First-principles data

Bi2O3 [P-421c], O vacancy, site 8e at 0.18 0.21 0.55 / DD-RSH-CAM (remark: further charges may be stable) / (0/2+) transition level above the valence band: 3.05 eV / (0/2+) transition level below the conduction band: 0.22 eV
orthorhombic GeV$_{2}$O$_{4}$F$_{2}$ [Pnma], (010) surface plane, F-terminated, with VO beneath / r2SCAN+U / occupied surface-state energy relative to the VBM: 0.63 eV / scalar surface stress ½ Tr f (positive if tensile): 0.5 N/m
rhombohedral ordered Cd$_{0.5}$Zn$_{0.5}$Se [R3m], Cd antisite on the Zn site (Cd$_{\mathrm{Zn}}$), in the growth limit that most favours this defect / r2SCAN+rVV10 with HSE06 band edges / formation energy at the VBM for charge state 0: -0.10 eV
cubic NbAu$_{3}$Te$_{4}$ [P$\bar{4}$3m], substitutional I impurity at the Te site (I$_{\mathrm{Te}}$), in the growth limit that most favours this defect / r2SCAN+rVV10 with HSE06 band edges / formation energy at the VBM for charge state +1: 1.21 eV / formation energy at the VBM for charge state 0: 2.10 eV / formation energy at the VBM for charge state -1: 3.23 eV / formation energy at the VBM for charge state -3: 6.55 eV
GaN, C–Cd defect pair (C$_{\mathrm{N}}$–Cd$_{\mathrm{Ga}}$) / r2SCAN meta-GGA (remark: C_N–Cd_Ga(+4) may not be converged) / metastable (3+/4+) transition level above the valence band: 0.71 eV
SnNb2O6 [C2/c] / r2SCAN meta-GGA / shortest Nb–O distance: 1.84 Å / shortest Sn–O distance: 2.16 Å
m-HfO$_{2}$, C–C defect pair (C$_{\mathrm{O}}$–C$_{\mathrm{O}}$) / HSE06 hybrid DFT (remark: C_O–C_O(+8) may not be converged; the host may rearrange around C_O–C_O(+8); a level of C_O–C_O may be missing) / spin magnetic moment in the +8 charge state: 0 μ_B
TeS2 [P-3m1] / r2SCAN+rVV10 / formation enthalpy: 0.09 eV/atom